Simulation summary

PET-MAD-S 1.6 (machine-learned potential) run on GaAu (space group Pnma, No. 62) finished: enthalpy of formation = -0.21 eV atom⁻¹
DFT-HSE06 run on HfS3 (space group P21/m, No. 11), Bi_Hf, site fraction 1/8 finished: calculated max. energy gap near E_F = 1.288 eV, net spin magnetization integrated over the cell = 0.998 Bohr magnetons, max. atomic spin moment m_s = 0.148 Bohr magnetons [expt.: undoped HfS3 (ZrSe3 type, P21/m): optical gap = 2.8 eV (optical absorption)]
DFT (LDA) run on InSeF (space group C2/m, No. 12), 2D form, 1L finished: electron affinity (EA) = 4.48 eV
DFT-HSE06 run on CdSn3O4 (space group P21/m) finished: calculated max. energy gap near E_F = 0.506 eV, calculated E_gap (HOMO-LUMO) = 0.506 eV
DFT-PBEsol run on ordered Sc3AsTe1.5Se0.5 (space group P-1, No. 2) finished: mean density of states in a window of roughly ±0.4 eV centred on E_F = 0.493 states/eV per atom
MVS run on Mg4NiO5 (space group C2/m), Fe substituting for Ni, 1 in 5 finished: net spin magnetization integrated over the cell = 12 Bohr magnetons, max. atomic spin moment m_s = 3.631 Bohr magnetons
DFT-PBEsol run on CuAu2Ti (space group P4/mmm, No. 123) finished: bulk modulus B = 157 GPa
DFT-PBEsol run on GaZn2Rh(0001) (space group P63/mmc, No. 194), 15.8 Å thick finished: specific surface energy = 1.20 J/m^2
DFT-PBEsol run on InAgAu(110) (space group I4mm, No. 107), 9.0 Å thick finished: average nearest-neighbor distance ⟨d_NN⟩ = 2.818 Å, slab thickness d between the centres of the outermost atoms = 7.331 Å, shortest interatomic distance = 2.800 Å
SevenNet-0 (machine-learned potential) run on InSb2O4Br (space group P4/mmm), neutral Br vacancy, 32-atom cell, from the pure elements finished: E_f = 1.26 eV
DFT-PBEsol run on ordered BeSe0.5Te0.5 (space group I-42d, No. 122), Bi_Te, site fraction 1/16 (remark: doubtful: the moment doesn't fit the electron count, so bands are partly filled on this k-mesh) finished: net spin magnetization integrated over the cell = 0.751 Bohr magnetons, max. atomic spin moment m_s = 0.123 Bohr magnetons
SevenNet-0 (machine-learned potential) run on Ga2Ir4SrGe4 (space group I-42m, No. 121) finished: bulk modulus B = 139 GPa
rVV10 run on ordered GaTe0.125Se0.625S0.25 (space group P3m1, No. 156), neutral V_Se (site 1 of 5), 48-atom host supercell, chemical potentials taken from the elemental phases finished: E_f = 2.60 eV
DFT-PBEsol run on RhIr3Y2 (space group R-3m, No. 166), Co_Rh, site fraction 1/4 finished: mean density of states in a window of roughly ±0.4 eV centred on E_F = 0.797 states/eV per atom
PET-OMAD-S (machine-learned potential) run on Ag4Pt7 (space group C2/m, No. 12) finished: enthalpy of formation = 0.00 eV atom⁻¹
DFT-r2SCAN run on NiPtTi6Si8 (space group Pm, No. 6), neutral Ni_Si (site 7 of 8), 32 atoms per supercell finished: mean density of states in a window of roughly ±0.4 eV centred on E_F = 0.569 states/eV per atom